DFT results

| Compound | Symmetry | Case | Method | Remark | Result |
|---|---|---|---|---|---|
| HfSnSSe3 | Pm | sheet, 3 layers | r2SCAN+D3(BJ) | - | mean distance to the closest neighbouring atom 2.614 Å; thickness between the outermost atoms 15.49 Å; average interlayer distance d 6.177 Å |
| In2SbTe | P4/mmm | (110) surface plane, 6.1 Å film | r2SCAN meta-GGA | - | density of states N(E) averaged over approximately EF ± 0.2 eV 0.329 states/eV per atom |
| AlB2-type titanium diboride | P6/mmm | Bi replacing Ti, 1 in 8 | r2SCAN meta-GGA | - | substitutional energy 10.52 eV |
| ZrNb3V8 | P3m1 | - | HSE06 hybrid DFT | - | density of states N(E) averaged over approximately EF ± 0.4 eV 0.877 states/eV per atom |
| LaY2ScIn4 | R-3m | (11-20) surface plane, 13.1 Å film | r2SCAN meta-GGA | - | density of states N(E) averaged over approximately EF ± 0.2 eV 0.761 states/eV per atom |
| HfTa2Nb2C5 | C2/m | - | r2SCAN meta-GGA | - | density of states N(E) averaged over approximately EF ± 0.4 eV 0.302 states/eV per atom |
| CoPd3Ni3 | R3m | (11-20) surface plane, 3.9 Å film | GGA-PBEsol | - | vacuum work function 4.70 eV |
| HHgOF | P212121 | Br replacing O, 1 in 8 | DFT-LDA | doubtful: it includes the strain energy of another functional's geometry | substitutional energy 1.90 eV |
| PdAgSn2 | - | slab model of the (11-20) surface, about 10 Å thick, with Sb for the outermost Sn | GGA-PBEsol | - | density of states N(E) averaged over approximately EF ± 0.2 eV 0.382 states/eV per atom |
| CuZn2GaSe4 | R3m | neutral Se vacancy (next to 1 Ga and 3 Zn), 32-atom cell, from the pure elements | BEEF-vdW | doubtful: it includes the strain energy of another functional's geometry | defect formation energy 1.36 eV |
| TiTaW | P3m1 | (11-20) surface plane, 4.5 Å film | HSE12s | - | density of states N(E) averaged over approximately EF ± 0.2 eV 1.220 states/eV per atom |
| Sr4Pb4S4Te3Se | R3m | - | r2SCAN meta-GGA | - | volume per atom 31.0 Å³/atom |
| EuRhSi3 | I4mm | (100) surface plane, 6.2 Å film | r2SCAN meta-GGA | doubtful: it includes the strain energy of another functional's geometry | surface energy γ 1.16 J/m2 |
| Ta2WMoO11 | R3m | - | rVV10 | without LO-TO splitting | ω_max(Γ) 1022 1/cm |
| Rb2AgNiF6 | Fm-3m | - | r2SCAN+rVV10 | - | density of states N(E) averaged over approximately EF ± 0.2 eV 0.155 states/eV per atom; spin polarisation in the vicinity of the Fermi level 99.99 %; largest atomic spin magnetic moment 1.350 μ_B |
| SrPd2Sb | Pnma | (100) surface plane, 11.6 Å film | HSE06 hybrid DFT | - | density of states N(E) averaged over approximately EF ± 0.2 eV 0.428 states/eV per atom |
| B1 zirconium(III) nitride | - | Sb replacing Zr, 1 in 16 | GGA-PBEsol | - | density of states N(E) averaged over approximately EF ± 0.4 eV 0.307 states/eV per atom |
| CuWO3F2 | P21/m | Ag substituting for Cu, 1 in 4 | GGA-PBEsol | - | substitutional energy 1.20 eV |
| Sc2Al3SiGe | Cm | - | SevenNet-0 (machine-learned potential) | - | GH 25.41 GPa; VRH-averaged elastic modulus E 69.45 GPa; highest zone-center phonon frequency of the computed cell 316.3 1/cm; enthalpy of mixing ΔH_mix from the C2/m end members Sc2Al3Ge2 and Sc2Al3Si2 4.376 meV atom⁻¹; VRH Poisson's ratio 0.366; polycrystalline longitudinal sound velocity 5.762 km s⁻¹ |
| Sr2CaSnTe4 | P2/m | - | vdW-DF | - | computed maximum gap around the Fermi energy 1.918 eV; computed HOMO-LUMO gap 1.918 eV |
| Sb2SeTe2 | P21/m | 2D slab, 3 layers | HSE06+D3 | - | valence band maximum below the vacuum level 5.07 eV |
| Tl2TcFCl5 | I4mm | - | r2SCAN+SOC | doubtful: the average over energy may be far from the value at the Fermi level itself, and can even change the other way | density of states N(E) averaged over approximately EF ± 0.4 eV 0.810 states/eV per atom |
| FrHO | Cmc21 | - | PET-MAD-S 1.6 (machine-learned potential) | doubtful: it relaxed to a cell whose proportions differ from the given one's by over 8% | bulk elastic modulus 21 GPa |
| Ti7WCu8 | Amm2 | - | r2SCAN+SOC | - | density of states N(E) averaged over approximately EF ± 0.4 eV 0.585 states/eV per atom |